Computed values

Compound  Symmetry  Theory  HSE06 band gap [eV]  measured
triclinic cesium nickel oxide CsNiO₂  No. 2  HSE06  3.01  -
trigonal nickel rhenium oxide NiRe₂O₈  No. 164  HSE06  5.10  -
EuYBrF4  P4/nmm  HSE06  3.66  -
LiNbO3-type TiMnO₃  -  HSE06  3.15  -
NaFe2F6  P312  HSE06  1.58  -
BaGe2  Imma  HSE06  0.00  BaGe2 (orthorhombic, Pnma): band gap 1.0 eV
fluorite EuF₂  -  HSE06  2.45  -
tetragonal FeBiTlO₃Br  No. 129  HSE06  2.14  -